Calculated properties

- ZrO2 (monoclinic, P21/c) with an overall La cation-site occupancy of 6.25%, a compensating O-site vacancy fraction of 1.56% and dopants filling in sequence consecutive cation planes parallel to the polar phase's ac plane, Zr30La2O63 supercell, zero stress: r2SCAN+rVV10 mean Z* of La 4.31 e, mean Z* of Zr 5.28 e, mean Z* of O -2.65 e